Simulation summary

formula; symmetry; system; method; remark; substitution energy [eV]
ScBAs₂; Cm; tin-on-scandium substitution (Sn_Sc) (12-fold site), 1 in every 9 substituted; GGA-PBE; -; 2.65
SrSiO3; Pm-3m; Ga substituting for Si, 1 in 8; r2SCAN+D4; doubtful: it includes the strain energy of another functional's geometry; 3.05
ThSbTe; P4/nmm; lanthanum-on-thorium substitution (La_Th), 1 in every 8 substituted; MACE-MPA-0 (machine-learned potential); -; -0.84
Be2Ta; Fd-3m; Mo substituting for Ta, 1 in 8; r2SCAN+SOC; -; -0.50
Ga₂AsSb; P3m1; selenium-on-arsenic substitution (Se_As) (site 3 of 3), 1 in every 9 substituted; PET-OMAD-S (machine-learned potential); -; -0.14
monoclinic ZrO2; P21/c; Cl substituting for O (4-fold site), 1 in 16; GGA-PBE; -; 5.13
Cd7HgSe6Te2; Amm2; I substituting for Se (site 4 of 4), 1 in 12; PET-MAD-S 1.6 (machine-learned potential); -; 0.35
antifluorite PbMg₂; -; indium-on-magnesium substitution (In_Mg), 1 in every 16 substituted; PET-MAD-S 1.6 (machine-learned potential); -; 0.76